First-principles data

At the DFT-PBE level, PX-phase lead titanium oxide (+3% biaxial strain in the (001) plane, other dimensions held) shows an E(ε) − E(0) of 6.584 meV atom⁻¹ and a half-trace of the in-plane stress tensor (compression negative) of 2.376 GPa. At the PBEsol+D3(BJ)-ATM level, lithium hydroxide (LiOH) (No. 129) (-0.8% uniaxial strain along [110]) shows an E(ε) − E(0) of 0.132 meV atom⁻¹ and a stress along the uniaxial loading direction (positive for tension) of -0.642 GPa. According to PET-OMAD-S (machine-learned potential), silicon dioxide (SiO2) (No. 70) (+1% biaxial strain in the (001) plane, other dimensions held) has an E(ε) − E(0) of 2.083 meV atom⁻¹ and a half-trace of the in-plane stress tensor (compression negative) of 2.381 GPa. According to DFT-r2SCAN, N2TaV (No. 156) (-3% uniaxial strain along [0001], other dimensions held) (remark: doubtful) has an E(ε) − E(0) of 20.90 meV atom⁻¹.